At the hybrid DFT (HSE06) level, a V_O–H pair near the orthorhombic Hf$_{0.5}$Zr$_{0.5}$O$_{2}$(100)/amorphous SiO$_{2}$ heterointerface (depth in a-SiO$_{2}$ = 1.9 Å, relative to interface 1) (remark: one site in one model; a metastable level; this method missed its lab check) shows a position of the 0/-1 level above the valence-band top of orthorhombic Hf$_{0.5}$Zr$_{0.5}$O$_{2}$ of 2.52 eV.
At the HISS level, an O vacancy near the interface of orthorhombic Hf0.5Zr0.5O2(100) on amorphous Al2O3 (2.1 Å into the orthorhombic Hf0.5Zr0.5O2 from interface 2, at a site bonded to 1 Hf + 2 Zr) (remark: one site in one model; the same calculation in HSE06 missed its lab check) shows a position of the +2/+1 level above the valence-band top of orthorhombic Hf$_{0.5}$Zr$_{0.5}$O$_{2}$ of 4.20 eV, a position of the +1/0 level above the valence-band top of orthorhombic Hf$_{0.5}$Zr$_{0.5}$O$_{2}$ of 4.59 eV and a position of the 0/-2 level above the valence-band top of orthorhombic Hf$_{0.5}$Zr$_{0.5}$O$_{2}$ of 5.86 eV.